First-principles data

r2SCAN meta-GGA predicts that an O atom (neighbours Ga at 1.82 Å (which has 4 O), Zn at 1.86 Å (4 O), Zn at 1.99 Å (3 O); 2.78 Å from the defect) at interstitial H (charge -1; as H on metal; nearest metals Zn at 1.7 Å, Zn at 1.7 Å, Ga at 3.3 Å, Zn at 3.5 Å and In at 3.7 Å) in a-InGaZnO₄ (low density, 5.53 g/cc) (remark: such values missed their lab check; a learned potential made the glass; usually not the lowest form at this charge) has a ¹⁷O C_Q of 4.53 MHz and a quadrupolar asymmetry of 0.06.

DD-PBE0 on HSE06 geometries gives N on O's site in Si2N2O (Cmc21) (charge +1, spin 1, about Cs symmetry, nucleus: Si with 4 N at 1.69 to 1.77 Å, 1.77 Å from the atom with the most spin, mean of 2 alike) (remark: HSE06, which gave the structure, may spread the hole too far; the isotropic part lacks core polarization) a Fermi-contact hyperfine coupling a for silicon-29 of 23.3 MHz and an A_dip(²⁹Si) (A∥ = A_iso + 2A_dip) of -0.39 MHz.

HSE06 hybrid DFT predicts that substitutional aluminum on the silicon site in zircon-type hafnium silicate (charge +1, spin 1, about C2 symmetry, nucleus: O with 1 Si at 1.63 Å and 2 Hf at 2.11 to 2.32 Å, 2.79 Å from the atom with the most spin, mean of 2 alike) (remark: a lower, rearranged state exists) has a principal component of A(¹⁷O) with the smallest absolute value of 0.47 MHz, a ¹⁷O HFC principal value A_ii (second largest in magnitude) of 0.61 MHz, an oxygen-17 hyperfine interaction tensor eigenvalue farthest from zero of -8.83 MHz and a core correction A_1c to the ¹⁷O Fermi-contact hyperfine coupling of 2.49 MHz.

HSE06 (relaxed in HSE06) gives interstitial O₂ in a-InGaZnO with In:Ga:Zn = 2:1:3 (average over sites adjacent to voids) (remark: a learned potential made the glass; not checked against measurements, and a related check on crystals missed) a (0/-2) level's depth below the conduction band minimum of 0.71 eV, a (0/-1) level's depth below the conduction band minimum of 0.77 eV and a (-1/-2) level's depth below the conduction band minimum of 0.64 eV.

r2SCAN+rVV10 predicts that free-standing monolayer GaS (remark: such values missed their lab check) has an absolute valence band edge energy on the vacuum scale of -6.49 eV.

PBEsol + Boltzmann transport with a constant relaxation time predicts that tetragonal LaRu₂P₂ (#139) (r²SCAN geometry) (remark: the same calculation in r2SCAN missed its lab check on Hall coefficients for a constant mean free path) has a weak-field ordinary Hall coefficient at 295 K with the magnetic field along the a axis of 1.77 ×10⁻¹⁰ m³/C, an initial slope dρ_H/dB of the ordinary Hall resistivity at 295 K for B ∥ c (negative if electron-like) of -4.40 ×10⁻¹⁰ m³/C and an ordinary ⟨R_H⟩ (295 K, B → 0, orientation average) of -0.284 ×10⁻¹⁰ m³/C.

LAK on r2SCAN geometries predicts that a Zn atom (bonded to 4 O; 3.21 Å from the defect) at interstitial H (charge -1; as H on metal; nearest metals In at 1.9 Å, In at 2.0 Å, Zn at 3.1 Å, Zn at 3.2 Å and In at 3.3 Å) in amorphous In-Ga-Zn oxide (In:Ga:Zn = 2:1:2) (remark: such values missed their lab check; a learned potential made the glass; the structure isn't a minimum in HSE06; usually not the lowest form at this charge) has a nuclear quadrupole coupling constant C_Q of ⁶⁷Zn of 27.2 MHz.

r2SCAN meta-GGA predicts that interstitial carbon at the Σ3 (112)[11̄0] symmetric tilt GB in RhAl (CsCl structure type) (Γ = 1/0.87 atoms/nm²) (remark: not checked against measurements) has a Rice-Wang change in cleavage work per impurity atom (negative when embrittling), impurity left in place on cleavage of -0.09 eV, a ΔW_sep (solute at its as-cleaved surface site) of -0.02 J/m2 and a ΔE_seg,FS of an interstitial solute from bulk RhAl, no solute repositioning after cleavage (negative if bound) of -2.14 eV.

HSE06 on r2SCAN+rVV10 geometries gives polar orthorhombic (Pca21) HfO2 ((111) film at +3% biaxial strain, uniform polarization reversal with oxygen crossing the cation planes, through Pbcm) a calculated band gap (at the transition state) of 5.72 eV.

rev-vdW-DF2//r2SCAN+rVV10 gives the reaction Si-H* + MoCl5 → Si-MoCl4* + HCl at a full inhibitor layer of butylphosphonic acid (bound by BuPO3H2 + H* → PC4H10O3* + H2; 5.1 per nm²), less one molecule per cell, on 2×1-reconstructed Si(100) with both atoms of each dimer terminated by one H apiece (1.18 nm² of surface per supercell) (remark: not checked against measurements; the separated products may be too high) an energy of the separated products relative to the separated reactants of 1.17 eV.

HSE06-D3(BJ)//r2SCAN+rVV10 gives the reaction O-[C5H13O2Si]* + MoCl5 → O-MoCl4* + [C5H13O2Si]Cl at a full inhibitor layer of trimethoxy(propyl)silane (bound by Si(nPr)(OMe)3 + H* → SiC5H13O2* + CH4O; 2.8 per nm²) on amorphous SiO₂ with 4.1 OH/nm² (1.45 nm² of surface per supercell) (remark: not checked against measurements; one patch of a glass that a learned potential made; the separated products may be too high; the slab has a lower form) an energy of the separated products relative to the separated reactants of -0.36 eV.

RPBE at r2SCAN's lattice gives a hydrogen interstitial defect in wurtzite zinc oxide (charge state +1, C_3v symmetry) a length of the defect's H-O bond of 0.971 Å.

scalar-relativistic r2SCAN predicts that the He–Ru pair (neutral atoms, isolated) (lowest electronic state identified) has a splitting between the two lowest-energy electron configurations found (R = 0.07 Å) of 0.38 eV, a splitting between the two lowest-energy electron configurations found (R = 0.1 Å) of 0.09 eV, a splitting between the two lowest-energy electron configurations found (R = 0.125 Å) of 0.02 eV, a splitting between the two lowest-energy electron configurations found (R = 0.15 Å) of 0.04 eV, a splitting between the two lowest-energy electron configurations found (R = 0.2 Å) of 0.03 eV and a splitting between the two lowest-energy electron configurations found (R = 0.25 Å) of 0.35 eV.

rev-vdW-DF2//r2SCAN+rVV10 predicts that the etch step *WO2Cl + *Cl → WO2Cl2(g) (the W is an adatom, and takes Cl from the terrace) on W(110) with its terrace covered by 5.3 Cl per nm² (periodic surface cell, 1.13 nm² in area) (remark: not checked against measurements) has a reaction energy with the separated products as the final state of 4.00 eV, an E_rxn to the adsorbed product state of 0.90 eV, an E_des of the gaseous product of 3.10 eV, a reaction energy to the most stable adsorbed product state found of -0.24 eV and a negative of the adsorption energy of the gaseous product in its most stable adsorbed form found of 4.24 eV.

PBEsol ΔSCF on r2SCAN geometries gives Mg on Al's site next to interstitial H in wurtzite AlN (P63mc) (charge 0, atom: N with 1 H at 1.03 Å, 3 Al at 1.95 to 1.96 Å and 1 Mg at 2.13 Å, 1.0 Å from the defect) (remark: such values missed their lab check) a N 1s BE shift vs. pristine crystal of 1.42 eV.

r2SCAN with semicore states gives a Ga atom (bonded to 4 O at 1.82 to 1.93 Å) (the higher in coupling of 2 such) in a-GaZnO (Ga:Zn = 2:1) (pristine, quenched model 2) (remark: such values missed their lab check; a learned potential made the glass) a quadrupole interaction constant C_Q of the ⁷¹Ga nucleus of 27.2 MHz.

PBE0-D3(BJ)//ωB97X-D3(BJ) predicts that Fe(CO)₂⁺ formation from gas-phase FeBr(CO)₂ (e⁻ + FeBr(CO)₂ → Fe(CO)₂⁺ + Br + 2e⁻) (remark: not checked against measurements; a ground state's spin is unsure) has a 0 K thermochemical limit for the reaction of 10.10 eV.

ωB97M-V//ωB97X-D3(BJ) gives the gas-phase protolysis NbF5 + CH3CH(CH3)OH → Nb(CH3CH(CH3)O)F4 + HF (remark: this method missed its lab check on activation energies; the saddle lies below the separated products) a Δ‡H at 298 K (singlet PES, referenced to separated reactants) of -11.0 kJ/mol.

RPBE predicts that substitutional aluminum in cubic copper (Cu) (#225) (remark: the same calculation in PBEsol missed its lab check) has a relaxation volume of 2.3 Å³, a biaxial strain coefficient of the formation energy, (111) plane, tensile strain positive of -24 meV/% and a strain derivative of the defect formation energy under uniaxial tension along [100] of -3 meV/%.

HSE06-D3(BJ)//r2SCAN+rVV10 gives the reaction Mg(C5H5)2(g) + NH2* → NH(MgC5H5)* + C5H6(g) (exchange with a surface group; the two bonds swap partners) at a surface Ga atom on GaN(0001) surface with spectator H adatoms away from the reaction site (0.75 ML H coverage, H on an adjacent Ga, 1.05 nm² surface cell) (remark: not checked against measurements; the surface rearranged as it relaxed) an activation energy referenced to an intermediate of 2.09 eV, a saddle-point energy relative to the separated reactants of 0.16 eV and an E_b,rev from an intermediate state of 1.39 eV.

LC-ωPBE-D3(BJ)/SMD//B3LYP-D4 predicts that acidic B–O hydrolysis by H₃O⁺(aq) in borosilicate glass modeled as the BF₂–OSi(OH)₃ cluster (3 extra explicit H2O, [etchant] = 1 M, associative pathway) (remark: this method missed its lab check; in ωB97M-V/SMD it lies below a neighboring minimum, so is no barrier from that side; probably too high, as the hydronium must stay beside the bond) has a Gibbs free energy change from the isolated reactants to the second transition state (hydrogen transfer) at 25 °C of 5.3 kJ/mol.

rev-vdW-DF2 gives SiH₃/CoSi₂(111) (Si termination, PF₃ precoverage 1.8 nm⁻²) (slab area 1.12 × 10⁻¹⁴ cm² per cell) a q_Bader(ads) of 0.05 e, an adsorbate-induced work function change of 0.01 eV and a top harmonic vibrational frequency of the adsorbed species of 2071 cm-1.

HSE06 on r2SCAN geometries gives an O atom (bonded to 3 Ga; 3.99 Å from the defect) at interstitial H (charge +1; as a hydroxyl; nearest metals Ga at 2.2 Å, Zn at 2.4 Å, Zn at 2.5 Å, Zn at 2.6 Å and Ga at 2.7 Å) in a-GaZnO (Ga:Zn = 1:1) (remark: such values missed their lab check; a learned potential made the glass) a ¹⁷O C_Q of 4.84 MHz.

r2SCAN+rVV10 gives the reaction Zr* + 4 F* + 4 Hacac(g) → Zr vacancy + Zr(acac)4(g) + 4 HF(g) at a top Zr atom (originally bonded to 6 F) on β-ZrF4(100) (1.54 nm² cell) (remark: this method missed its lab check on which materials etch) an overall reaction energy per removed atom of 3.52 eV.